amorphous SiO₂ with a surface OH concentration of 4.1 × 10¹⁴ cm⁻², etch step (*O)SiF3 + Cl2(g) → *OCl + SiClF3(g) (Cl2 breaking the last Si-O back bond; once the site has reacted with 1 HF), at the Si that starts bonded to F at 1.56, F at 1.57, F at 1.58 and O at 1.59 Å, whose 1.59 Å bond breaks, 1.45 nm² cell by transition-state theory on HSE06-D3(BJ)//r2SCAN+rVV10 with a CCSD(T) cluster correction (remark: r2SCAN+rVV10 missed its lab check on barriers; a lower path may exist; one patch of a glass that a learned potential made; one site of one small amorphous model; the surface is metastable, as it has a lower form) → log10 of the reaction rate per free site in s⁻¹ from the gas phase at 1 Torr and 25 °C -60.5, log10 of the reaction rate per free site in s⁻¹ from the gas phase at 1 Torr and 250 °C -33.7, log10 of the reaction rate per free site in s⁻¹ from the gas phase at 1 Torr and 600 °C -19.4, log10 of the rate constant in s⁻¹ for reaction from the adsorbed state at 25 °C -55.4, log10 of the rate constant in s⁻¹ for reaction from the adsorbed state at 250 °C -26.6, log10 of the rate constant in s⁻¹ for reaction from the adsorbed state at 600 °C -11.3
β-Si₃N₄(0001) slab with 6.0 NH₂ and 6.0 NH surface sites per nm², reaction N-ZrCl2(NH2)* + NH3 → N-ZrCl(NH2)2* + HCl (co-reactant's ligand exchange; following N-H* + ZrCl4 → N-ZrCl3* + HCl and then N-ZrCl3* + NH3 → N-ZrCl2(NH2)* + HCl; the grafted Zr is bonded to one N and three NH2 of the surface), 1.50 nm² cell by transition-state theory on HSE06-D3(BJ)//r2SCAN+rVV10 (remark: r2SCAN+rVV10 missed its lab check on barriers; the products lie above the transition state) → log10 of the reaction rate per free site (s⁻¹) from the gas phase at 1 Torr and 100 °C -4.7, log10 of the reaction rate per free site (s⁻¹) from the gas phase at 1 Torr and 200 °C -3.4, log10 of the reaction rate per free site (s⁻¹) from the gas phase at 1 Torr and 300 °C -2.5, log10 of the reaction rate per free site (s⁻¹) from the gas phase at 1 Torr and 400 °C -1.8, log10 of the rate constant (s⁻¹) for reaction from the adsorbed state at 100 °C -1.2, log10 of the rate constant (s⁻¹) for reaction from the adsorbed state at 200 °C 1.3
dimerized Ge(100)-(2×1) with one terminal Ge-H bond per dimer atom, etch step Br2(g) → Br (held as an anion, near the surface but with no covalent bond to it) + Br (on a further Ge and a further Ge), with the surface's Ge-Ge parted (the first reaction of Br2 near the Ge-Ge back bond of (*Ge)2GeBr2; once the site has reacted with 1 HBr), 1.28 nm² cell by transition-state theory on rev-vdW-DF2//r2SCAN+rVV10 (remark: r2SCAN+rVV10 missed its lab check on barriers; another bond may react more easily) → log10 of the reaction rate per free site in s⁻¹ from the gas phase at 1 Torr and 250 °C 4.0, log10 of the reaction rate per free site in s⁻¹ from the gas phase at 1 Torr and 600 °C 3.3, log10 of the rate constant in s⁻¹ for reaction from the adsorbed state at 25 °C 7.7, log10 of the rate constant in s⁻¹ for reaction from the adsorbed state at 250 °C 9.6, log10 of the rate constant in s⁻¹ for reaction from the adsorbed state at 600 °C 10.6
dimerized silicon (100)-(2×1) with one Si–H bond per dimer atom, reaction Si-H* + AlCl3 → Si-Cl* + AlHCl2 (ligand's swap with surface hydrogen), 1.18 nm² cell by transition-state theory on rev-vdW-DF2//r2SCAN+rVV10 (remark: not checked against measurements; the products lie above the transition state) → log10 of the reaction rate per free site (s⁻¹) from the gas phase at 1 Torr and 100 °C 0.2, log10 of the reaction rate per free site (s⁻¹) from the gas phase at 1 Torr and 200 °C 0.4, log10 of the reaction rate per free site (s⁻¹) from the gas phase at 1 Torr and 300 °C 0.6, log10 of the reaction rate per free site (s⁻¹) from the gas phase at 1 Torr and 400 °C 0.7, log10 of the rate constant (s⁻¹) for reaction from the adsorbed state at 100 °C 2.1, log10 of the rate constant (s⁻¹) for reaction from the adsorbed state at 200 °C 4.3